Computed values

| crystal | space group | system | theory | remark | work function Φ [eV] |
|---|---|---|---|---|---|
| V3Ga2 | P4/mbm, tetragonal | (100) surface plane, thickness t = 13.0 Å | BEEF-vdW | - | 4.53 |
| HfTi3Ga2 | Pmc21 | (010) surface, 8.3 Å film | PBEsol | - | 4.27 |
| BaIr2Sn2 | - | thin film exposing the (010) face, thickness ≈ 12 Å, indices referred to the ordered cell, Ge substituted for the outermost Sn | HSE06 | - | 3.78 |
| rutile iridium oxide | - | (100) surface plane, thickness t = 9.0 Å | LDA | - | 6.61 |
| Au3Bi5Sb | P31m, trigonal | (10-10) surface plane, thickness t = 17.6 Å | PBEsol | - | 4.12 |
| Hf2FeCu | P4/mmm, tetragonal | (110) surface plane, thickness t = 4.4 Å | HSE06 | doubtful | 3.82 |
| ScRhPtSn | I-4m2, tetragonal | (100) surface plane, thickness t = 8.4 Å | LDA | - | 4.26 |
| YbTl3 | - | thin film exposing the (111) face, approx. thickness 8 Å, Pt instead of the outermost Tl | r²SCAN | doubtful | 3.81 |
| Ca2Cu3 | P-3m1, trigonal | (10-10) surface plane, thickness t = 10.6 Å | r2SCAN+rVV10 | - | 3.19 |
| Hf2NiC | Cmcm | (110) surface, 13.1 Å film | HSE06 | - | 3.31 |
| La2AlSi | Pmc21, orthorhombic | (010) surface plane, thickness t = 18.2 Å | r²SCAN | - | 3.33 |
| VPd2Cu | - | thin film exposing the (110) face, approx. thickness 8 Å, Au instead of the outermost Cu | SG4 | - | 4.80 |
| Sc3RuCo2Sn3 | P-62m, hexagonal | (10-10) surface plane, thickness t = 19.2 Å | HSE06 | doubtful | 4.07 |
| Co3Cu2Al2 | R3m, rhombohedral | (11-20) surface plane, thickness t = 3.9 Å | r²SCAN | - | 4.22 |
| Ag4Zn5 | - | (100) film, about 8 Å thick ({110} on the underlying cubic axes), with Au for the outermost Ag | PBEsol | - | 4.38 |
| Y2Ta2C3 | C2/m, monoclinic | (001) surface plane, thickness t = 5.4 Å | PBEsol | - | 3.91 |
| RhCo4 | R-3m, rhombohedral | (10-11) surface plane, thickness t = 8.8 Å | optB88-vdW | - | 4.42 |
| ordered HfSb0.5As0.25P0.25 | P-3m1, trigonal | (11-20) surface plane, thickness t = 9.5 Å | r2SCAN+D3(BJ)-ATM | - | 4.06 |
| platinum digermanide (PtGe2) | Fm-3m, cubic | (111) surface plane, thickness t = 10.4 Å | TM | - | 4.40 |
| CaRuAsF | P4/nmm | (100) surface, 8.1 Å film | vdW-DF3-opt1 | - | 3.99 |
| HfTeSe4 | - | yttrium atom occupying a hafnium lattice site in a sheet, with 25% yttrium | PBEsol | - | 5.84 |
| Ti2Co2Al | P4/mbm, tetragonal | (100) surface plane, thickness t = 6.8 Å | r²SCAN | - | 3.88 |
| NbAsSe5 | - | tantalum atom occupying a niobium lattice site in a sheet, 1-in-4 replacement | r2SCAN+rVV10 | doubtful: the k-mesh, or the interpolation on it, may be too coarse | 4.85 |
| Sr5Au4Ge | P4/mmm, tetragonal | (101) surface plane, thickness t = 11.0 Å | r²SCAN | - | 3.18 |
| ScIrGa | Pnma, orthorhombic | (001) surface plane, thickness t = 7.5 Å | HSE06 | - | 3.45 |
| AgAuPdSn | F-43m, cubic | (110) surface plane, thickness t = 13.8 Å | HISS | doubtful | 4.58 |
| Mg4AgCu | I422, tetragonal | (100) surface plane, thickness t = 13.0 Å | r²SCAN | - | 3.52 |
| Mg2YAs2 | P-3m1 | (11-20) surface, 10.7 Å film | r²SCAN | - | 3.34 |
| Hf3ZrIn3 | P63/m | (0001) surface, 12.5 Å film | HSE06 | - | 4.18 |
| VGaO2 | - | thin film exposing the (11-20) face, thickness ≈ 8 Å, indices referred to the ordered cell, Al substituted for the outermost Ga | r²SCAN | - | 3.38 |
| LaScPd2Ga2 | P-3m1, trigonal | (10-10) surface plane, thickness t = 15.4 Å | vdW-DF | - | 3.99 |
| TaSnSSe3 | Pm, monoclinic | ultrathin sheet, 1-layer | optPBE-vdW | doubtful | 5.46 |